Calculated properties

r2SCAN on HSE06 geometries run on diamond (C), substitutional magnesium, charge -1, spin 1/2, about C3v symmetry, nucleus: C with 4 C at 1.49 to 1.56 Å and 1 Mg at 2.55 Å, 1.49 Å from the atom with the most spin, mean of 3 alike finished: net spin on the atom (in its Voronoi cell) = 0.000 electrons
r2SCAN+rVV10 run on rutile TiO2 with 2 Al for Ti and 1 O vacancy in 16 formula units, lowest arrangement found, (110) film clamped to the lattice of SnO2, space group P1, the ideal rutile cell's axes a ≤ b (remark: not checked against measurements; the rutile cell can't hold a distortion that may lower it; for one orientation of the dopants) finished: lattice constant a = 4.543 Å, lattice constant b = 4.580 Å, lattice constant c = 3.201 Å, volume per formula unit = 33.24 Å³, largest deviation of a cell angle from 90° = 3.6 degrees
rev-vdW-DF2 run on rhombohedral VI₃ (R3̄, No. 148) (remark: open d shells are described poorly without a U) finished: volume = 34.2 Å³/atom
ωB97M-V//ωB97X-D3(BJ) run on gaseous Rh(N2)⁻, singlet, anion of: (dinitrogen)rhodium finished: electronic energy of the triplet relative to the singlet = 0.19 eV